DFT results

pair of neutral Cr and Zr atoms in vacuum, screened-to-unscreened ratio of the internuclear potential, for the lowest state found by scalar-relativistic r²SCAN (remark: not checked against measurements; r2SCAN's free Zr atom has a configuration that isn't the lowest in CCSD(T)) -> screening function Φ(R = 1.5 Å) 0.000546, screening function Φ(R = 1.6 Å) 0.000216, screening function Φ(R = 1.8 Å) -6.74e-05, screening function Φ(R = 2 Å) -0.000156
4H-silicon carbide, defect pair of a vacancy on the C sublattice and a Mg atom occupying a Si lattice site, 4H polytype, charge -1, spin 1/2, on the hexagonal site of C and the quasi-cubic site of Si, about Cs symmetry, nucleus: Si with 4 C at 1.88 to 1.89 Å, 3.03 Å from the atom with the most spin, mean of 2 alike by HSE06 (remark: the isotropic part lacks core polarization) -> smallest-magnitude principal value of the ²⁹Si hyperfine tensor -20.1 MHz, ²⁹Si principal hyperfine coupling constant (intermediate in magnitude) -20.7 MHz, ²⁹Si A-tensor eigenvalue of greatest magnitude -26.3 MHz